First-principles data

Q: What does PBE give for the (110) surface of RhNiAl2 (P4/mmm) (8.4 Å film)?
A: The DOS within ~0.2 eV of EF is 0.472 states/eV per atom.

Task: estimate the PBEsol result for Cs2CdS2O6 (R-3m, no. 166) (remark: doubtful).
Answer: c lattice constant 20.89 Å

Task: estimate the PET-OMat-S (machine-learned potential) result for W2MoSi6 (Immm, no. 71).
Answer: frequency of the lowest Γ-point optical mode (negative values denote imaginary frequencies) 130.3 1/cm

Task: estimate the RPBE result for the pyrite-type tin dioxide (001) surface (7.7 Å slab).
Answer: theoretical Eg (direct) 0.861 eV
In experiments on bulk SnO2 (P42/mnm), the band gap is 3.5 eV (approximate).

Q: What does r2SCAN give for the TiSi3C4 (11-20) surface (P3m1, no. 156) (7.8 Å slab)?
A: The E_surf is 2.4 J/m2.

Task: estimate the PBE result for Ga3Te4 (I41/amd, no. 141).
Answer: DOS within ~0.4 eV of EF 0.325 states/eV per atom

Task: estimate the r2SCAN result for a neutral vacant S site in Pb6SSe3Te2 (P3m1, no. 156) (48-atom supercell, referenced to the pure elements) (remark: doubtful).
Answer: formation energy 2.5 eV

Task: estimate the LDA result for Zr3Ti3V2C4N4 (P2/m, no. 10).
Answer: DOS within ~0.4 eV of EF 0.410 states/eV per atom

Q: What does PBEsol give for a (100)-cut slab of sodium zinc antimonide (ca. 9 Å thick, outermost zinc exchanged for magnesium)?
A: The theoretical Eg (direct) is 0.310 eV.

Task: estimate the PBEsol result for VNiSi (F-43m).
Answer: lattice parameter along the a axis 5.420 Å, theoretical density 5.744 g/cm^3, average nearest-neighbor distance 2.347 Å and separation of the closest pair of atoms 2.347 Å

Task: estimate the PBE+D3(BJ) result for Mo4S3Te5 (Pm, no. 6).
Answer: mean interlayer spacing ⟨d⟩ 12.80 Å

Q: What does rev-vdW-DF2 give for an ultrathin sheet of SnBiSbTe4 (R3m, no. 160) (thickness 1 layer)?
A: The theoretical energy band gap is 0.7 eV.

Q: What does PBE give for an ultrathin sheet of Sn4Se5S3?
A: The average nearest-neighbor distance is 2.663 Å, the thickness between the outermost atoms is 3.241 Å, the lattice parameter along the a axis is 7.614 Å, the lattice parameter b is 13.17 Å, the mean Se–neighbor distance (3 nearest neighbors) is 2.730 Å and the mean S–neighbor distance (3 nearest neighbors) is 2.623 Å.

Task: estimate the PBEsol result for the nickel (111) surface (Fm-3m, no. 225) (8.0 Å slab).
Answer: E_surf 2.3 J/m2
Experimentally, Ni (Fm-3m) has a mean surface energy of 1.86 J/m² (in ultra high vacuum or helium).

Task: estimate the PBEsol result for the (110) surface of Ba2AgSb (Fm-3m) (11.6 Å film).
Answer: ionization potential 2.9 eV

Q: What does PBEsol give for the TaNb3 (110) surface (Fm-3m, no. 225) (6.9 Å slab)?
A: The work function Φ is 4.8 eV.